First-principles data

crystal & case & method & remark & result \\
\hline
the reaction Ru(acac)(CO)* → Ru(CO)* + acac* on Ru(10-11) & acac: acetylacetonate & RPBE//rev-vdW-DF2 & the barrier may be too low, as DFT didn't follow the whole path & activation barrier relative to the adsorbed reactant 0.76 eV \\
reaction Al(MeCp)(CH3)2* → Al(CH3)2* + (MeCp)* on Al/Sc-terminated Al3Sc(111) & - & r²SCAN+rVV10//rev-vdW-DF2 & the same calculation in rev-vdW-DF2 missed its lab check & activation barrier relative to the adsorbed reactant 0.12 eV; transition-state level on the energy profile, with the gas-phase reactant as zero -1.41 eV \\
AlH$_{2}$(N(CH$_{3}$)$_{3}$)(ads) → AlH$_{2}$(ads) + N(CH$_{3}$)$_{3}$(ads) on IrAl(110) (Al/Ir-terminated) & - & optB88-vdW//rev-vdW-DF2 & the same calculation in rev-vdW-DF2 missed its lab check; a bond is so stretched that an adsorbate may be little more than its pieces; only an estimate, as no saddle converged & activation barrier relative to the adsorbed reactant 0.85 eV \\
CH$_{3}$C(O)CHCHCHCH* dissociation to CH$_{2}$C(O)CHCHCHCH* + H* at the (111) surface of rhodium & - & optB88-vdW//rev-vdW-DF2 & the same calculation in rev-vdW-DF2 missed its lab check & activation barrier relative to the adsorbed reactant 0.60 eV \\
dissociation of adsorbed MoO$_{2}$Br$_{2}$ into adsorbed MoO$_{2}$Br and Br on CH$_{3}$-precovered Mo(110) (7.1 CH$_{3}$ per nm²) & periodic surface cell of 1.12 square nanometres & optB88-vdW//rev-vdW-DF2 & the same calculation in rev-vdW-DF2 missed its lab check on clean surfaces' barriers; only an estimate, as no saddle converged & activation barrier relative to the adsorbed reactant 0.53 eV; transition-state level on the energy profile, with the gas-phase reactant as zero -2.52 eV; ΔΔE_TS (covered − clean, each vs. gas phase) 2.60 eV \\
reaction CH$_{2}$CH(a) → CH$_{2}$C(a) + H(a) on PtSi(011), Si termination, b < a < c axis convention & - & optB88-vdW//rev-vdW-DF2 & the same calculation in rev-vdW-DF2 missed its lab check & activation barrier relative to the adsorbed reactant 2.10 eV \\
CH$_{3}$N(CH$_{3}$)NH* dissociation into N(CH$_{3}$)$_{2}$* and NH* on the N/Ti-terminated TiN(100) surface & - & rev-vdW-DF2 & this method missed its lab check & activation barrier relative to the adsorbed reactant 0.96 eV \\
reaction Ir(C2H4)2(Cp)* → Ir(C2H4)(Cp)* + C2H4* on Ir(111) & - & rev-vdW-DF2 & this method missed its lab check; only an estimate, as no saddle converged & activation barrier relative to the adsorbed reactant 1.19 eV; transition-state level on the energy profile, with the gas-phase reactant as zero 0.12 eV \\
reaction Co(Me-amd)* → Co* + Me-amd* on Al/Co-terminated CoAl(110) & Me-amd: N,N'-dimethylacetamidinate & r²SCAN+rVV10//rev-vdW-DF2 & the same calculation in rev-vdW-DF2 missed its lab check; the energy of spin polarization is rev-vdW-DF2's; the program warned about an electronic state; may be too high, as its change with spin is borrowed; the slab's lower magnetic state isn't used & activation barrier relative to the adsorbed reactant 0.48 eV \\
reaction Al(CH3CH(CH2)CH3)3Cl* → Al(CH3CH(CH2)CH3)2Cl* + CH3CH(CH2)CH3* on Al-terminated γ-TiAl(110) & - & optB88-vdW//rev-vdW-DF2 & the same calculation in rev-vdW-DF2 missed its lab check; only an estimate, as no saddle converged & activation barrier relative to the adsorbed reactant 0.35 eV \\
CHOH(ads) → HCO(ads) + H(ads) on Si-terminated NiSi$_{2}$(111) & - & r²SCAN+rVV10//rev-vdW-DF2 & the same calculation in rev-vdW-DF2 missed its lab check & activation barrier relative to the adsorbed reactant 0.46 eV \\
cleavage of hydrogen from surface-bound CH$_{3}$CHCH$_{2}$, with CH$_{3}$CCH$_{2}$ and H both staying adsorbed, on tetragonal WSi$_{2}$(112) terminated by silicon & - & RPBE//rev-vdW-DF2 & - & activation barrier relative to the adsorbed reactant 1.50 eV; transition-state level on the energy profile, with the gas-phase reactant as zero 0.93 eV \\
reaction cyclo[CH(SiCl$_{3}$)CHCHCHCH]* → (Cp)* + SiCl$_{3}$* on Si-terminated Mo$_{3}$Si(110) & - & r²SCAN+rVV10//rev-vdW-DF2 & the same calculation in rev-vdW-DF2 missed its lab check & activation barrier relative to the adsorbed reactant 0.60 eV; transition-state level on the energy profile, with the gas-phase reactant as zero -0.22 eV \\
the reaction CH3NCH2O* → CH3NCH2* + O* on Cu(111) & - & RPBE//rev-vdW-DF2 & - & activation barrier relative to the adsorbed reactant 0.61 eV \\
the reaction Hf(HN(CH3)2)(NH)* → Hf(NH)* + HN(CH3)2* on Hf/N-terminated HfN(100) & - & r²SCAN+rVV10//rev-vdW-DF2 & the same calculation in rev-vdW-DF2 missed its lab check; the program warned about an electronic state & activation barrier relative to the adsorbed reactant 0.89 eV \\
reaction Mo((CH3)3CN)2(N(CH3)2)* → Mo((CH3)3CN)2* + N(CH3)2* on Si-terminated tetragonal MoSi2(112) & - & r²SCAN+rVV10//rev-vdW-DF2 & the same calculation in rev-vdW-DF2 missed its lab check; the barrier may be too low, as DFT didn't follow the whole path & activation barrier relative to the adsorbed reactant 0.49 eV \\
Ta(CH$_{3}$)$_{2}$(ads) → Ta(CH$_{2}$)(CH$_{3}$)(ads) + H(ads) on Al-terminated Al$_{3}$Ta(110) & - & rev-vdW-DF2 & this method missed its lab check; the barrier may be too low, as DFT didn't follow the whole path & activation barrier relative to the adsorbed reactant 0.59 eV \\
reaction CH3O* → HCHO* + H* on Si-terminated ZrSi2(021) (axes c < a < b) & - & rev-vdW-DF2 & this method missed its lab check & activation barrier relative to the adsorbed reactant 1.63 eV \\
reaction Mo(NH2)(Cp)* → Mo(Cp)* + NH2* on Mo/N-terminated β-Mo2N(001) & - & rev-vdW-DF2 & this method missed its lab check & activation barrier relative to the adsorbed reactant 0.99 eV \\
the reaction CCN* → C2* + N* on Si-terminated CoSi2(111) & - & optB88-vdW//rev-vdW-DF2 & the same calculation in rev-vdW-DF2 missed its lab check; the surface itself rearranges & activation barrier relative to the adsorbed reactant 1.20 eV \\
the reaction SiBr2N(CH3)2* → N(CH3)2* + SiBr2* on Si-terminated C54-TiSi2(111) & - & r²SCAN+rVV10//rev-vdW-DF2 & the same calculation in rev-vdW-DF2 missed its lab check & activation barrier relative to the adsorbed reactant 0.71 eV \\
SiHCl$_{3}$(ads) → SiCl$_{3}$(ads) + H(ads) on Si-terminated Mo$_{5}$Si$_{3}$(110) & - & optB88-vdW//rev-vdW-DF2 & the same calculation in rev-vdW-DF2 missed its lab check; the saddle is mainly another motion than the bond's breaking & activation barrier relative to the adsorbed reactant 0.11 eV; transition-state level on the energy profile, with the gas-phase reactant as zero -0.36 eV \\
surface reaction SiH$_{2}$Cl* → SiH$_{2}$* + Cl* on the Ni-terminated δ-Ni$_{2}$Si(100) surface (axes b < a < c) & - & rev-vdW-DF2 & this method missed its lab check & activation barrier relative to the adsorbed reactant 0.41 eV \\
CCCC* dissociation into CCC* and C* on the Al/Rh-terminated RhAl(110) surface & - & r²SCAN+rVV10//rev-vdW-DF2 & the same calculation in rev-vdW-DF2 missed its lab check & activation barrier relative to the adsorbed reactant 2.51 eV \\
Ni(PF$_{3}$)$_{3}$* dissociation into Ni(PF$_{3}$)$_{2}$* and PF$_{3}$* on the Ni/Si-terminated NiSi(111) surface & - & rev-vdW-DF2 & this method missed its lab check; an earlier saddle may be higher & activation barrier relative to the adsorbed reactant 0.45 eV \\
reaction Al(N(CH3)2)(dmap)* → Al(dmap)* + N(CH3)2* on Al-terminated θ-CuAl2(001) & dmap: 1-dimethylamino-2-propoxide & RPBE//rev-vdW-DF2 & the saddle has no imaginary mode on a rigid slab & activation barrier relative to the adsorbed reactant 0.51 eV \\
C$_{2}$H$_{5}$* dissociation to C$_{2}$H$_{4}$* + H* at the (111) surface of nickel & - & optB88-vdW//rev-vdW-DF2 & the same calculation in rev-vdW-DF2 missed its lab check & activation barrier relative to the adsorbed reactant 0.31 eV \\